Computed values

Crystal	Space group	Case	Functional	FWHM of the defect emission band at 300 K [eV]	Defect Huang-Rhys factor S
tetragonal Zn₂SnS₄	I4̄	point defect Ag_Zn	the study of a defect (r2SCAN, along one configuration coordinate)	0.29	8.4